{"formula": "diamond cubic Si", "sg": "No. 227", "case": "aluminum–oxygen complex (Al_Si–O_i), q = +1", "xc": "r²SCAN", "remark": "such values missed their lab check; one k-point can split like atoms by about 0.3 eV; the frozen core may make Si's shifts 10 to 20% too large", "Si 2p binding-energy shift from the defect-free crystal in the initial-state approximation (average of 4 atoms 4.5 Å from the defect center) [eV]": 0.29}
{"formula": "the product complex of the gas-phase reaction Al(CH3CH(CH3)O)(CH3)2 + Si(OH)(CH3)(OSiH3)2 → Al(OSi(CH3)(OSiH3)2)(CH3)2 + CH3CH(CH3)OH", "case": "singlet; second reactant: a molecular model of a silanol beside a methyl; surface modeled: a low-k organosilicate", "xc": "ωB97X-D3(BJ)", "separation of the hydrogen and oxygen atoms between which the reaction forms a bond [Å]": 0.99, "Mayer bond order (MBO) of the H–O bond created during the reaction": 0.88}
{"formula": "CH3O on Mo(110) with 2.7 preadsorbed CH2CHCH2 per nm²", "case": "slab cell with a surface area of 1.12 nm²", "xc": "rev-vdW-DF2", "remark": "this method missed its lab check on clean surfaces", "E_f [CH4(g)/H2O(g)/H2(g) reference] [eV]": -0.35, "change in E_ads with respect to the pristine surface (positive = less strongly bound) [eV]": 0.19}
{"formula": "InGaZnO4", "sg": "P2/m", "case": "Li on Zn's site next to a vacancy of O, Ga and Zn ordered in rows, charge +1, on the O site with 1 Zn at 1.98 Å and 3 In at 2.15 to 2.17 Å", "xc": "r²SCAN", "remark": "such values missed their lab check, which had only other elements", "initial-state ΔBE(In 3d) vs. defect-free crystal (single atom at r = 2.8 Å from defect center) [eV]": 0.67, "In 3d binding-energy shift from the defect-free crystal in the initial-state approximation (average of 2 atoms 3.1 Å from the defect center) [eV]": 0.79, "initial-state ΔBE(Zn 2p) vs. defect-free crystal (single atom at r = 3.3 Å from defect center) [eV]": 0.18, "initial-state ΔBE(Ga 2p) vs. defect-free crystal (single atom at r = 3.4 Å from defect center) [eV]": 0.11, "initial-state ΔBE(Ga 2p) vs. defect-free crystal (single atom at r = 3.8 Å from defect center) [eV]": 0.17, "initial-state ΔBE(Zn 2p) vs. defect-free crystal (single atom at r = 3.9 Å from defect center) [eV]": 0.21}
{"formula": "N on O's site in amorphous In-Ga-Zn oxide (In:Ga:Zn = 10:1:1)", "case": "at an O site originally bonded to Ga at 1.84 Å, Ga at 1.86 Å, Zn at 1.94 Å", "xc": "HSE", "remark": "a learned potential made the glass; not checked against measurements, and a related check on crystals missed; the RPA puts such levels lower in energy; one site in one model; includes a lasting rearrangement of the glass", "charge-state transition level (+/−) under the CBM [eV]": -0.01}
{"formula": "amorphous multicomponent oxide with In, Ga and Zn cations in a mole ratio of 4:1:1", "case": "In atom (bonded to 6 O; 3.89 Å from the defect) at an O vacancy (charge +2; the missing O was bonded to 2 In and 1 Ga; nearest metals In at 2.1 Å, In at 2.2 Å, Ga at 2.2 Å, In at 3.2 Å and In at 3.9 Å)", "xc": "LAK on r2SCAN geometries", "remark": "such values missed their lab check, which had only other elements; a learned potential made the glass", "nuclear quadrupole interaction constant C_Q(¹¹⁵In) [MHz]": -176}
{"formula": "W(110) with 0.9 I per nm² on its terrace", "case": "etch step *WI2 + *I → WI3(g) (the W is an adatom, and takes I from the terrace), 1.13 nm² cell", "xc": "r2SCAN+rVV10", "remark": "other bonds change too", "ZPVE correction to the reaction barrier [eV]": -0.01}
{"formula": "amorphous SiO2 with 4.1 OH per nm²", "case": "reaction Ru(chd)(CO)3 → Ru(chd)(CO)2* + CO (Ru(chd)(CO)3 = tricarbonyl(1,3-cyclohexadiene)ruthenium) at a full inhibitor layer of trimethoxy(propyl)silane (bound by Si(nPr)(OMe)3 + H* → SiC5H13O2* + CH4O; 2.8 per nm²), 1.45 nm² cell", "xc": "r2SCAN+rVV10", "remark": "not checked against measurements; from a constrained structure, not a true saddle; one patch of a glass that a learned potential made; the slab has a lower form", "E_TS relative to the separated reactants [eV]": 3.51, "reaction barrier from the adsorbed state [eV]": 4.12, "transition-state destabilization by the inhibitor (positive if raised), inhibited minus uninhibited surface at their respective best sites [eV]": 2.64}
{"formula": "the reaction CO* → C* + O* on Si-terminated Mo3Si(110)", "xc": "RPBE//rev-vdW-DF2", "remark": "not checked against measurements", "surface reaction energy ΔE, each adsorbate in its own cell [eV]": 1.06}
{"formula": "In–N bond cleavage in In(OH)F(H2O)-NHIn(OH)2(H2O) (a cluster model of InN) by HF2⁻ in aqueous solution", "case": "extra explicit waters: 3, etchant: 1 M, path: new group binds to the metal first", "xc": "ωB97M-V/SMD//B3LYP-D4", "remark": "this method missed its lab check; includes the metal's uptake of water; the metal may hold too few waters; forms with a further bridge, which can be much lower, were left out", "Gibbs free energy of the reactant complex relative to the separated reactants at 25 °C [kJ/mol]": -43.8, "Gibbs free energy change at 25 °C from the separated reactants to transition state 1 (In-F bond-forming step) [kJ/mol]": -22.0, "free energy of intermediate 1 (bond not yet cleaved, new ligand other than water bound to the metal) at 25 °C with respect to the separated reactants [kJ/mol]": -68.2, "ΔG_TS2 relative to the free reactants (In-F bond forming, T = 25 °C) [kJ/mol]": -36.5, "Gibbs free energy of the second intermediate (bond intact, new non-water ligand on the metal) relative to the separated reactants at 25 °C [kJ/mol]": -75.7, "ΔG(TS3, In–N cleavage) vs. separated reactants at 25 °C [kJ/mol]": -4.5}
{"formula": "gas-phase dissociative electron attachment e⁻ + RhCp(C2H4) → RhCp⁻ + C2H4", "xc": "r2SCAN-D4//ωB97X-D3(BJ)", "remark": "not checked against measurements", "thermochemical threshold at 0 K [eV]": 1.28}
{"formula": "β-Ga2O3", "sg": "No. 12", "case": "carbon interstitial (C_i), O site (3 × Ga, 1.84–1.94 Å), q = 0", "xc": "r²SCAN", "mean QTAIM charge q(O) of 2 atoms 3.0 Å from the centre of the defect [e]": -1.30, "atoms-in-molecules (AIM) charge of one oxygen atom 3.1 Å from the defect's center [e]": -1.30, "atoms-in-molecules (AIM) charge of one gallium atom 3.1 Å from the defect's center [e]": 1.91, "atoms-in-molecules (AIM) charge of one oxygen atom 3.2 Å from the defect's center [e]": -1.30, "atoms-in-molecules (AIM) charge of one gallium atom 3.2 Å from the defect's center [e]": 1.90, "atoms-in-molecules (AIM) charge of one oxygen atom 3.6 Å from the defect's center [e]": -1.29}
{"formula": "aqueous cleavage of the Si-O bond of Si(CH3)3-OSi(OH)3 (a cluster model of a silylated oxide or low-k film) by HF with acetic acid", "case": "3 more waters included explicitly, 1 mol dm⁻³ etchant with its components already associated, proceeds associatively", "xc": "ωB97M-V/SMD//B3LYP-D4", "remark": "this method missed its lab check", "gas-phase electronic component of the free-energy barrier at 25 °C [kJ/mol]": 88.5, "contribution of implicit solvation to the free energy of activation at 25 °C [kJ/mol]": -59.3, "zero-point correction to the Gibbs free energy barrier at 25 °C [kJ/mol]": 1.9, "thermal enthalpy contribution to the Gibbs free energy of activation at 25 °C [kJ/mol]": -2.4, "entropy term (-TΔS) of the free energy barrier at 25 °C [kJ/mol]": 63.2}
{"formula": "single hydrogen atom at an oxygen vacancy site in amorphous In-Ga-Zn oxide, cation ratio In:Ga:Zn = 5:1:3", "case": "averaged over sites", "xc": "r²SCAN", "remark": "a learned potential made the glass; not checked against measurements; in r2SCAN it would probably ionise first at some sites", "lowest barrier for a single H hop between metal atoms, charge state +1 [eV]": 1.77, "lowest activation energy for one-step transfer of H from metal to oxygen forming OH, charge +1 [eV]": 1.25}
{"formula": "interstitial Cd atom in OSG (SiCOH) with two methyl groups per three Si atoms", "case": "electron chemical potential at midgap", "xc": "DD-PBE0 on r2SCAN geometries", "remark": "not checked against measurements; the glass is a bond-switching model; no lower charge was tried", "minimum-energy charge state q [e]": 0.00}
{"formula": "gallium zinc oxide (amorphous, 2 Ga per 1 Zn)", "case": "Ga atom (bonded to 4 O; 3.74 Å from the defect) at an O vacancy holding one H (charge -1; as H on metal; the missing O was bonded to 2 Ga and 2 Zn; nearest metals Ga at 1.1 Å, Ga at 1.7 Å, Zn at 2.5 Å, Ga at 3.2 Å and Zn at 3.4 Å)", "xc": "r²SCAN", "remark": "such values missed their lab check; a learned potential made the glass; metals trap two of the electrons, and in HSE06 such forms are almost never as stable as charge +1; includes a lasting rearrangement of the glass", "⁷¹Ga C_Q [MHz]": -18.6, "electric-field-gradient (EFG) asymmetry η": 0.65}
{"formula": "a-Ta2O5 (4.7 OH/nm²)", "case": "reaction OH* + AcOH → OAc* + H2O (AcOH = acetic acid), 1.27 nm² slab cell, gas phase at 10 Pa", "xc": "transition-state theory on HSE06-D3(BJ)//r2SCAN+rVV10", "remark": "r2SCAN+rVV10 missed its lab check on sticking probabilities; an approximate top, which may be no true saddle; one patch of a glass that a learned potential made; the slab has a lower form; with estimated vibrations", "E_a(from adsorbed state, 250 °C) in the Arrhenius rate law [eV]": 0.40, "log10 of the forward rate constant from the adsorbed state (s⁻¹) at 250 °C": 8.6, "log10(k_rev/s⁻¹) at 250 °C": 12.4, "base-10 logarithm of the reactive sticking coefficient, 250 °C": 0.0}
{"formula": "bare Ru(0001)", "case": "reaction HexSH → C6H13S* + H* (HexSH = hexanethiol), 1.01 nm² cell, gas at 10 Pa", "xc": "transition-state theory on rev-vdW-DF2//r2SCAN+rVV10", "remark": "this method missed its lab check on sticking probabilities; an upper limit; no saddle was found", "base-10 logarithm of the reactive sticking coefficient, 250 °C": 0.0}
{"formula": "calcium–silver neutral-atom pair in isolation", "case": "lowest electronic state found, relative to the separated-atom limit", "xc": "scalar-relativistic ωB97M-V", "remark": "not checked against measurements", "pair potential V(r) at r = 0.6 Å [eV]": 957.6, "pair potential V(r) at r = 0.7 Å [eV]": 551.9, "pair potential V(r) at r = 0.8 Å [eV]": 324.4, "pair potential V(r) at r = 0.9 Å [eV]": 199.0, "pair potential V(r) at r = 1 Å [eV]": 126.8, "pair potential V(r) at r = 1.1 Å [eV]": 82.81}
{"formula": "amorphous organosilicate dielectric (SiCOH) averaging 0.67 methyl groups per silicon atom (simulated as Si27C18O45H54)", "case": "reaction Si-CH3 + CH3OH → Si-OCH3 + CH4 of one molecule with one Si-CH3 bond, single site chosen for a low-energy transition state: bond length 1.83 Å, Si under attack with 3 O and 1 C neighbors, departing C with 3 H and 1 Si neighbors and angles to the bond of 111°, 111° and 111°", "xc": "r2SCAN on r2SCAN+rVV10 geometries", "remark": "not checked against measurements; the glass is a bond-switching model", "energy of the molecular precursor state relative to the gas-phase molecule plus the empty glass [eV]": -0.25}
{"formula": "the reaction Ti(N(CH3)2)2* → Ti(CH3NCH2)(N(CH3)2)* + H* on Al-terminated γ-TiAl(110)", "xc": "rev-vdW-DF2", "remark": "this method missed its lab check; the barrier may be too low, as DFT didn't follow the whole path", "activation barrier relative to the adsorbed reactant [eV]": 0.52}
{"formula": "gas-phase reaction Ti(N(CH3)2)4 + C6H5OH → Ti(OC6H5)(N(CH3)2)3 + HN(CH3)2", "case": "second reactant: a molecular model of a phenolic hydroxyl; surface modeled: an oxidised carbon mask, or a resist", "xc": "ωB97M-V//ωB97X-D3(BJ)", "remark": "not checked against measurements", "ΔH‡(298 K) relative to separated reactants on the singlet surface [kJ/mol]": -21.7}
{"formula": "wurtzite Zn0.67Mg0.33O:Sn with 2.08% cation-site substitution and 2.08% of cation sites vacant for charge compensation", "case": "zero stress, one Zn30Mg16SnO48 special quasirandom structure (SQS)", "xc": "r2SCAN+rVV10", "density [g cm⁻³]": 4.770, "effective polar phonon frequency for E ⊥ c [cm-1]": 432, "effective polar phonon frequency (∥ c) [cm-1]": 350}
{"formula": "surface step CH2CCCHCHC* + O* → CHCCCHCHC* + OH* on the (211) face of iridium", "xc": "RPBE//rev-vdW-DF2", "transition-state energy relative to the separately adsorbed reactants [eV]": 1.74}